DFT results

formula, symmetry, method, computed E_gap [eV], lab value
LaAuO3, Pbcm, HSE06, 3.51, -
CsTh2(PO4)3, C2/c, an optimally tuned hybrid with spin-orbit coupling, 8.75, -
Os2Ge3, Pbcn, HSE06, 1.28, -
kesterite Ag2ZnGeS4, -, DD-RSH-CAM with spin-orbit coupling, 2.67, Ag2ZnGeS4 (phase not stated): band gap = 2.5 eV (powder)